Calculated properties

compound, system, theory, remark, "log10 of the net turnover frequency in s⁻¹ at 150 °C, neglecting competing reactions", "log10 of the net turnover frequency in s⁻¹ at 250 °C, neglecting competing reactions", "log10 of the net turnover frequency in s⁻¹ at 350 °C, neglecting competing reactions"
a-SiO2 slab with 4.1 surface OH per nm², "reaction O-H* + HfCp2Cl2 → O-Hf(C5H5)2Cl* + HCl (HfCp2Cl2 = dichlorobis(cyclopentadienyl)hafnium) at a full inhibitor layer of bis(dimethylamino)dimethylsilane (bound by SiMe2(NMe2)2 + H* → SiC4H12N* + C2H7N; 2.1 per nm²), less one molecule per cell,, 1.45 nm² periodic slab, gas held at 10 Pa", transition-state theory on rev-vdW-DF2//r2SCAN+rVV10, not checked against measurements; one patch of a glass that a learned potential made; the reference layer relaxed to a lower form; the slab has a lower form; with estimated vibrations, -8.0, -6.9, -6.1
amorphous Si3N4 with 4.3 NH2 and 4.3 NH per 100 Å² of surface, "reaction [C5H7O2]* + Mo(cht)(CO)3 → [C5H7O2]Mo(cht)(CO)2* + CO (Mo(cht)(CO)3 = tricarbonyl(cycloheptatriene)molybdenum) at a full inhibitor layer of acetylacetone (enol) (bound by Hacac + NH2* → C5H7O2* + NH3; 3.4 per nm²), 1.16 nm² periodic slab, gas held at 10 Pa", transition-state theory on optB88-vdW//r2SCAN+rVV10, not checked against measurements; an unconfirmed saddle; its edge-sharing tetrahedra may be unusually reactive; one patch of a glass that a learned potential made; the slab has a lower form; with estimated vibrations, -8.3, -6.9, -5.9
clean W(110) surface, "reaction HfCp(NMe2)3 → C11H22HfN3* + H* (by C-H scission; HfCp(NMe2)3 = (cyclopentadienyl)tris(dimethylamido)hafnium) at a full inhibitor layer of 2,2,6,6-tetramethyl-3,5-heptanedione (enol) (bound by Hthd → C11H19O2* + ½ H2; 1.3 per nm²), 1.48 nm² periodic slab, gas held at 10 Pa", transition-state theory on r2SCAN+rVV10, "not checked against measurements; a product has no bond to the surface, and might desorb; assumes that the H is carried off; with estimated vibrations", -9.6, -9.2, -8.8
clean Ru(0001) surface, "reaction CoCp(CO)2 → C7H4CoO2* + H* (by C-H scission; CoCp(CO)2 = dicarbonyl(cyclopentadienyl)cobalt) at a full inhibitor layer of butanethiol (bound by BuSH → C4H9S* + ½ H2; 5.7 per nm²), less one molecule per cell,, 1.57 nm² periodic slab, gas held at 10 Pa", transition-state theory on optB88-vdW//r2SCAN+rVV10, not checked against measurements; assumes that the H is carried off; with estimated vibrations, -3.8, -3.4, -3.1